Task: estimate the r2SCAN+rVV10 result for orthorhombic NiCoMoSi$_{6}$ (#44) (remark: doubtful: it includes the strain energy of another functional's geometry).
Answer: formation energy -0.2 eV/atom